First-principles data

1. third transition state in the aqueous cleavage of the Si-N bond of Si(NH2)F2-NHSiH3 (a cluster model of silicon nitride) by HF with H3PO4, 3 further explicit waters, etchant at 1 mol/L, its parts already together, associative path; at this point: 2 H transfers: ωB97M-V/SMD//B3LYP-D4 Si-N Wiberg bond order (bond to the leaving group) 0.58, central Si atomic charge (IAO) 1.89 e, leaving N atom charge (IAO) -1.12 e
2. Ru(CO)5(ads) → Ru(CO)4(ads) + CO(ads) on Ru(0001): harmonic transition-state theory on optB88-vdW//rev-vdW-DF2 (remark: the same calculation in rev-vdW-DF2 missed its lab check on barriers; a ligand is bound by another atom than usual; it probably has a faster way to split) log10(k1/s⁻¹), forward step, T = 200 °C 12.8, log10(k1/s⁻¹), forward step, T = 300 °C 12.8, log10(k1/s⁻¹), forward step, T = 400 °C 12.8
3. bare amorphous InGaZnO4, band of the rock of CH3 bonded to Al (mixed with the Zn-O stretch of O bonded to Al and three Zn; Al-C stretch of CH3 bonded to Al; the 4th highest in wavenumber of 4 such; one mode per cell) at the reacting site before the step AlMe2* → AlMe* + Me* (earlier: AlMe3 monomer dissociates at its bond to Me), 1.2 nm² cell: r²SCAN+rVV10 (remark: not checked against measurements; one small patch, and a learned potential made the glass) integrated IR absorption intensity per cell, polarised along the surface normal 1.8 km/mol
4. In-Ga-Zn oxide (amorphous, 3:1:1 metal atomic ratio), O atom (neighbours Ga at 1.82 Å (which has 4 O), In at 2.11 Å (6 O), In at 2.19 Å (5 O)), non-defective cell, melt-quench realization 7, spectrum broadened by 1 eV, photon energies calibrated using the experimental ZnO peak: r²SCAN with a full core hole (remark: such values missed their lab check; a learned potential made the glass) O K-edge absorption onset at a cross section of 0.25 Mb 532.25 eV, spectral centroid Ec of the oxygen K-edge absorption in the range 528 to 548 eV 538.38 eV, oxygen K-edge absorption peak energy (1st of 2 peaks) 534.1 eV, hν at the 2nd of 2 O K-edge absorption maxima 544.8 eV
5. BiSbTe3 (space group P2/m, #10), Mg-for-Bi substitution, chemically ordered alloy: HSE nearest-neighbour distance dNN of Mg (neighbour: Te), charge -1 2.92 Å, displacement of Mg from the lattice site in charge state -1 0.10 Å
6. gaseous In(MeCp), name: (methylcyclopentadienyl)indium: G0W0@ωB97X-D3(BJ)//ωB97X-D3(BJ) (remark: not checked against measurements) electron binding energy of occupied level 14, numbered downward from the highest with degenerate levels taken together 22.0 eV, electron binding energy of occupied level 15, numbered downward from the highest with degenerate levels taken together 23.5 eV, electron binding energy of occupied level 16, numbered downward from the highest with degenerate levels taken together 23.5 eV, electron binding energy of occupied level 17, numbered downward from the highest with degenerate levels taken together 23.8 eV, electron binding energy of occupied level 18, numbered downward from the highest with degenerate levels taken together 26.6 eV
7. β-Si3N4(0001) with NH2 and NH coverages of 6.0 and 6.0 nm⁻², band of the antisymmetric Hf-N stretch of NH2 bonded to Hf (mixed with the rock of NH2 bonded to Hf; one mode per cell) at the reacting site after the step N-Hf(NH2)(NEtMe)2* + NH3 → N-Hf(NH2)2(NEtMe)* + HNEtMe (earlier: Hf(NEtMe)4 binds at N-H and loses NEtMe as HNEtMe, then NH3 replaces the grafted group's NEtMe with NH2, releasing HNEtMe), cell area 1.5 nm²: rev-vdW-DF2 (remark: such values missed their lab check in r2SCAN+rVV10; the product may have lower forms; less sure, as it couples to atoms that were held) ω_harm 518 1/cm
8. F-substituted rutile GeO2(110) (initially bare, 8.4 O/nm² replaced, 2 F per O), 1.07 nm² surface cell: r²SCAN+rVV10 (remark: sensitive to the slab's thickness) mean net atomic charge (Bader) before modification, surface Ge that gains 1 added F neighbours 2.56 e, ⟨q_Bader⟩ after modification, surface Ge coordinated by 1 added F 2.64 e, ⟨d(Ge–O)⟩ of the intact back bonds before modification for surface Ge bonded to 1 of the added F atoms 1.896 Å, avg. Ge-O back bond length, modified surface, intact bonds, surface Ge with 1 added F 1.881 Å
9. hydroxylated anatase TiO2(001), with 4.7 terminal OH per nm², F atom (bonded to 2 Ti of the surface) of reacted HF (split into F (on Ti) and H (on O)), coverage 0.78 per nm²: r²SCAN ΔSCF on r²SCAN+rVV10 geometries (remark: its lab check passed, but had no case like this; the real surface's full reconstruction is left out; other products may be lower) binding energy Eb of the fluorine 1s level with respect to the vacuum level of the surface without adsorbates (calibrated to one measured line) 689.22 eV
10. Sb atom dissolved interstitially in amorphous La2O3, charge q = +3, EF − E_VBM = Eg/2, mean of the per-cell minimum-energy sites: HSE06 on r²SCAN geometries (remark: not checked against measurements; a learned potential made the glass; the glass settled further in some cells; this method may prefer other sites) insertion energy relative to an isolated Sb atom -3.49 eV
11. amorphous In-Ga-Zn oxide (In:Ga:Zn = 4:1:1), O atom (bonded to 3 In and 1 Zn; 2.94 Å from the defect) at an O vacancy (charge +2; the missing O was bonded to 3 In and 2 Zn; nearest metals In at 2.3 Å, Zn at 2.5 Å, In at 2.5 Å, Zn at 2.5 Å and In at 2.6 Å): r²SCAN (remark: not checked against measurements; a learned potential made the glass; includes a lasting rearrangement of the glass; without the cell's charged background, about 0.2 eV higher per unit of positive charge; with the core hole its sign may differ) initial-state contribution to the O 1s binding energy shift from the average over O atoms in the defect-free film 0.81 eV, initial-state contribution to the O 1s binding energy shift, referenced to the same atom with no defect present 0.42 eV
12. (0001)-oriented WZ GaN between two shorted LaNiO3(001) electrodes terminated by NiO2 planes, 8 cation planes thick, cubic perovskite LaNiO3 strained to fit the film, single domain, at the interface that the polarization points toward: r²SCAN+rVV10 (remark: not checked against measurements; an electrode reconstructed; an interface reacted) areal density of Ga(film)–O(electrode) contacts 11.4 per nm², minimum Ga(film)–O(electrode) interatomic distance d_min 1.89 Å, average length of interfacial contacts between Ga atoms of the film and O atoms of the electrode 1.94 Å, areal density of Ga(film)–Ni(electrode) contacts 13.7 per nm², minimum Ga(film)–Ni(electrode) interatomic distance d_min 2.43 Å, average length of interfacial contacts between Ga atoms of the film and Ni atoms of the electrode 2.65 Å